PrCd3P3 in P63/mmc, no. 194 was studied in DFT (r2SCAN), where its crystallographic density D_x equals 5.61 g cm⁻³ and its E_hull (compound itself excluded from the hull) equals -18 meV atom⁻¹. NiAl7Ru8O32 in P-1, no. 2 was studied in DFT (r2SCAN), where its ΔE_f equals -1.86 eV atom⁻¹. Within hybrid DFT (HSE06), Ba2SnS4 in P21/c, no. 14 is found to have a calculated E_g (direct) of 3.03 eV. Within r2SCAN+rVV10, Li5Cu2Ge2 in P-3m1 is found to have an atomic volume of 13.6 Å³/atom. Gd2Te5 in Cmcm was studied in r2SCAN+rVV10 (remark: the magnetic order is undecided), where its largest atomic magnetic moment equals 7.07 μ_B, its net magnetization equals 0.00 T, its magnitude of the spin polarization at the Fermi level equals 0.00 % and its energy of the lowest non-ferromagnetic order relative to the ferromagnetic state equals -4 meV per magnetic atom. Within DFT (r2SCAN), BaAl4 in I4/mmm, no. 139 is found to have a crystallographic density D_x of 3.45 g cm⁻³, an E_hull (compound itself excluded from the hull) of -106 meV atom⁻¹, a cohesive energy of 3.56 eV atom⁻¹ and a Fermi-level density of states of 0.23 per eV per atom. As measured, it has a density of 3.54 g/cm³ (X-ray density). pyrite-type platinum diantimonide in Pa-3, no. 205 was studied in DFT (r2SCAN), where its magnetic moment per atom equals 0.00 μB/atom. CdZn7Ni8O16 in R-3m, no. 166 was studied in r2SCAN+U, where its incompressibility equals 198 GPa. Within DFT (r2SCAN), interstitial C in Fe2CoSn in F-43m is found to have an E_b of one added C atom of -1.89 eV, a volume change on inserting one C atom of 6.6 Å3 and a change in the cell's net magnetic moment due to a single carbon interstitial of -1.1 μ_B. Within DFT (r2SCAN), Ca2CuSi3 in Fmmm, no. 69 is found to have a ΔE_f of -0.57 eV atom⁻¹. Sc2Ir2O7 in Fd-3m, no. 227 was studied in DFT (r2SCAN), where its largest atomic magnetic moment equals 0.49 μ_B, its net magnetization equals 0.19 T, its magnitude of the spin polarization at the Fermi level equals 98 % and its energy of the lowest non-ferromagnetic order relative to the ferromagnetic state equals 7 meV per magnetic atom. The (331) surface of Cd3BeS4 in P-43m was studied in r2SCAN+rVV10, where its specific surface energy equals 0.75 J m⁻². SmFe4Co(20-21) surface in P-6m2, no. 187 was studied in DFT (r2SCAN), where its specific surface energy equals 2.03 J m⁻². Within r2SCAN+rVV10, BaCaHgTe3 in Cmcm is found to have a shear modulus of elasticity of 12 GPa and a Young modulus of 32 GPa. copper(II) metavanadate in P-1, no. 2 was studied in r2SCANh (remark: the magnetic order is undecided), where its magnetic moment per atom equals 0.11 μB/atom. BaLaMgRuO6 in I-4, no. 82 (start: r²SCAN) was studied in spin-polarised G0W0@r2SCAN, where its energy of the lowest unoccupied d state above the CBM (G0W0 from r2SCAN) equals 0.00 eV.